First-principles data

Compound; Space group; System; Theory; Remark; Result
neutral Ca atom interacting with a neutral Cu atom in vacuum; -; lowest-energy state found, μ > 0 for Cu(δ+) polarity; scalar-relativistic r2SCAN; -; "dipole moment μ at an interatomic distance of 0.5 Å -1.10 D; dipole moment μ at an interatomic distance of 0.6 Å -1.57 D; dipole moment μ at an interatomic distance of 0.7 Å -3.25 D; dipole moment μ at an interatomic distance of 0.8 Å -4.11 D; dipole moment μ at an interatomic distance of 0.9 Å -4.80 D; dipole moment μ at an interatomic distance of 1 Å -5.36 D"
m-HfO2 (-111) slab in vacuum (P21/c, 6 cation layers); -; clean film with 2 Sm on the Hf sublattice and 1 O vacancy per cell (A = 44 Å²), Sm in the second-outermost cation layer; one-shot HSE06 on r2SCAN+rVV10 orbitals and geometries; "not checked against measurements; the k-mesh can miss a band edge; 4f levels left out"; "dopant-side surface ionization potential 7.11 eV; ionisation potential of the surface furthest from the dopants 7.07 eV; electron affinity (EA) at the face closest to the dopants 2.15 eV; E_EA at the face opposite the dopant side 2.11 eV; computed E_g (counting any surface states) 4.96 eV"
Si(100)-(2×1), with one Cl on each dimer atom; -; "etch step (*Si)SiCl3 + *Si-Cl → *Si-*Si + SiCl4(g), where the two that stay were already bonded before the step (SiCl4 leaving, with a neighbour's Cl; once the site has reacted with 2 HCl), 1.18 nm² cell"; HSE06-D3(BJ)//r2SCAN+rVV10 with a CCSD(T) cluster correction; "r2SCAN+rVV10 missed its lab check on desorption; includes the strain of a crowded layer"; "reaction energy including product desorption 1.16 eV; desorption energy of the gaseous reaction product 0.42 eV"
germanium (100) surface, initially bare with p(2×2) buckled dimers, with 7.8 × 10¹⁴ Br atoms/cm² adsorbed; -; reaction HBr(g) → Br(surface) + 1/2 H2(g), 1.28 nm² supercell; RPBE//r2SCAN+rVV10; "r2SCAN+rVV10 missed its lab check on metals; a rebuilt layer, which a real surface needn't reach"; average reaction energy from zero to this coverage -0.68 eV
gas-phase conversion of Ir(CH2CHCH2)(CO)3 to Ir(SiH3)(CO)3 via silylation by SiH4 with release of CH3CHCH2; -; -; ωB97X-D3(BJ); -; "entropy of reaction at 298 K and 1 bar 57.4 J/(mol K); ΔZPE of reaction 5.1 kJ/mol"
gaseous Hf(NH2)2(NMe2); -; name: diamido(dimethylamido)hafnium; CCSD(T)//ωB97X-D3(BJ); not checked against measurements; "ionization energy without geometry relaxation 5.73 eV; adiabatic IE 5.64 eV; vertical electron affinity 0.28 eV; adiabatic electron affinity EA_ad 0.41 eV; vertical electron detachment energy of the anion 0.61 eV"
zinc-blende indium phosphide; -; Al_i, charge +3, defect conc. 1E20 cm-3, w/o free-carrier scattering; r2SCAN + T-matrix and Boltzmann transport; "this method missed its lab check on dopants that give free carriers; the defect's scattering is probably a little low"; "mode-averaged phonon-defect scattering rate at 0.5 THz with only the interatomic force constants (IFCs) perturbed 0.011 ns⁻¹; mode-averaged phonon-defect scattering rate at 1 THz with only the interatomic force constants (IFCs) perturbed 0.71 ns⁻¹; mode-averaged phonon-defect scattering rate at 1.5 THz with only the interatomic force constants (IFCs) perturbed 32 ns⁻¹; mode-averaged phonon-defect scattering rate at 2 THz with only the interatomic force constants (IFCs) perturbed 82 ns⁻¹; mode-averaged phonon-defect scattering rate at 3 THz with only the interatomic force constants (IFCs) perturbed 58 ns⁻¹"
gaseous Mo(OEt); -; name: ethoxomolybdenum; CCSD(T)//ωB97X-D3(BJ); not checked against measurements; "ionization energy without geometry relaxation 7.32 eV; adiabatic IE 6.99 eV; vertical electron affinity 0.74 eV; adiabatic electron affinity EA_ad 0.81 eV; vertical electron detachment energy of the anion 0.83 eV"
zinc-blende GaAs; F-43m; Mo on Ga's site, charge +1, 2 unpaired electrons, no free-carrier scattering, 1e20 defects/cm³; r2SCAN + T-matrix and Boltzmann transport; "this method missed its lab check on dopants that give free carriers; the defect's scattering is probably a little low; leaves out scattering by the defect's spin or reorientation"; "200 K lattice thermal conductivity 47.0 W m⁻¹ K⁻¹; 400 K lattice thermal conductivity 24.6 W m⁻¹ K⁻¹; 600 K lattice thermal conductivity 16.4 W m⁻¹ K⁻¹"
the gas-phase dissociative ionization e⁻ + MnH(CO)5 → MnH(CO)4⁺ + CO + 2 e⁻; -; -; r2SCAN-D4//ωB97X-D3(BJ); "not checked against measurements; a ground state's spin is unsure"; reaction threshold energy from thermochemistry at 0 K 10.92 eV
clean (110) surface of NiAl; -; intact adsorbed Si(OEt)4, surface coverage 1.08 nm⁻²; r2SCAN on r2SCAN+rVV10 geometries; partly dissociated, with a bond stretched by over 18%; work function after adsorption 3.40 eV
adsorbed layer of O atoms on Al/Rh-terminated RhAl(110); -; supercell area of 1.01 nm²; RPBE//rev-vdW-DF2; "not checked against measurements; the surface itself rearranges"; "mean formation energy per adsorbate at 8.9 per nm², against O2(g) -2.53 eV; mean formation energy per adsorbate at 9.9 per nm², against O2(g) -2.49 eV; mean formation energy per adsorbate at 11.9 per nm², against O2(g) -2.31 eV"
(101)-oriented α-cristobalite SiO2 with a single-silanol surface concentration of 4.9 × 10¹⁴ cm⁻²; -; "N atom (in C7H13N2Zr; bonded to 2 H and Zr; accepting an H bond from O) of the adsorbed product of the step O-Zr(C5H5)(NMe2)2* + NH3 → O-Zr(C5H5)(NH2)(NMe2)* + HNMe2 (earlier: ZrCp(NMe2)3 binds at O-H and loses NMe2 as HNMe2), surface coverage 0.61 nm⁻²"; r2SCAN+rVV10; the product may have lower forms; "minimum N–H bond length 1.01 Å; maximum bond distance r_max(N–H) 1.02 Å; interatomic distance between bonded N and Zr atoms 2.12 Å; r(H···A) as hydrogen-bond acceptor from O–H 1.70 Å; height relative to the topmost heavy atom of the surface before adsorption 1.7 Å"
atomistic model 3 of SiO2 on the (001) surface of silicon; -; "regular Si-Si bond with added F (charge +1; 0.6 Å into the Si from the interface; nearest its centre are Si at 0.6 Å, O at 1.3 Å and O at 1.9 Å) in a stack"; PBEsol on HSE06 geometries; "atoms' shifts narrowly missed their lab check; one small model of the interface; the passivant doesn't stay bonded at the defect; the named bond stays whole, and another breaks"; defect-induced initial-state O 1s CLS of a single atom at 6.3 Å from the centre of the defect 0.49 eV
an isolated pair of neutral La and Lu atoms; -; lowest electronic state found, relative to the separate atoms; scalar-relativistic ωB97M-V; not checked against measurements; "two-body interaction energy at 0.9 Å separation 464.1 eV; two-body interaction energy at 1 Å separation 294.2 eV; two-body interaction energy at 1.1 Å separation 189.3 eV; two-body interaction energy at 1.2 Å separation 124.1 eV; two-body interaction energy at 1.3 Å separation 82.25 eV; two-body interaction energy at 1.4 Å separation 54.32 eV"
NH/MoSi2(110) adlayer (tetragonal, Mo/Si-terminated substrate); -; supercell area of 1.25 nm²; RPBE//rev-vdW-DF2; not checked against measurements; "average formation energy per adsorbate at a coverage of 0.8 nm⁻², relative to gas-phase NH3 and H2 -0.40 eV; average formation energy per adsorbate at a coverage of 2.4 nm⁻², relative to gas-phase NH3 and H2 -0.29 eV; average formation energy per adsorbate at a coverage of 5.6 nm⁻², relative to gas-phase NH3 and H2 0.05 eV; average formation energy per adsorbate at a coverage of 8.0 nm⁻², relative to gas-phase NH3 and H2 0.22 eV"
amorphous Al2O3 bearing 7.2 OH groups per square nanometer; -; "surface Al atom (bonded to 5 O, and to F of the adsorbate; 2.0 Å below the adsorbate-free surface's top heavy atom) beside intact adsorbed TaF5, surface coverage 0.90 nm⁻²"; r2SCAN+rVV10; "one small patch, and a learned potential made the glass; the surface is metastable, as it has a lower form; a bond of the surface opens"; "minimum Al–O bond length 1.86 Å; maximum bond distance r_max(Al–O) 2.06 Å; Al–F bond length to the adsorbate 1.79 Å"
gaseous CoEt(CO)4; -; -; ωB97M-V//PBE0-D3(BJ); -; ground-state spin multiplicity 1
one Ir atom on free-standing pristine monolayer GaS; -; -; RPBE on r2SCAN+rVV10 geometries; not checked against measurements; barrier to cross the sheet from its most stable binding site 2.79 eV
an extra Ir atom in hydrogenated amorphous silicon carbonitride (SiCN:H) with 39% H; -; charge +1, mean over cells' lowest sites; r2SCAN meta-GGA; the glass is a bond-switching model; "Bader charge on the Ir atom -0.51 e; total magnetic moment 0 μ_B"
gaseous PtO3; -; name: platinum trioxide; ωB97M-V without VV10//ωB97X-D3(BJ); -; μ 0.00 D
α-gallium(III) oxide; R-3c, no. 167; As_Ga, neutral defect, directionally averaged; PBEsol (partly with r2SCAN force constants) + T-matrix and Boltzmann transport; "the same calculation in r2SCAN missed its lab check; may not be converged in the phonon mesh"; n_defect for a 10% reduction in κ_L at 300 K 1.4e+20 per cm³
wurtzite AlN doped with 33.3% Gd on the cation sites; -; (0001) film with ε_xx = ε_yy = 0% in the film plane, one Al32Gd16N48 SQS supercell, all dipoles reversed together via the layered hexagonal structure; r2SCAN+rVV10; 4f levels left out; "transition-state volume per cation 24.75 Å³; c/a (TS) 1.521; computed E_g (at the transition state) 1.87 eV"
gas-phase reaction [ZnH(vinyl)]2 → 2 ZnH(vinyl); -; -; a collision-limit estimate on r2SCAN-D4//PBE0-D3(BJ); not checked against measurements; log10(k∞,max/s⁻¹) at 200 °C 12.4